Calculated properties

According to HSE06 on r2SCAN geometries, the coherent twin boundary on (111) in zinc telluride (F-43m) (rotational twin, out-of-plane strain of −3%, with the work done against the resulting stress, held constant, included, one boundary per 34 Å) (remark: not checked against measurements) has a theoretical bandgap of the fault-free crystal of 2.245 eV.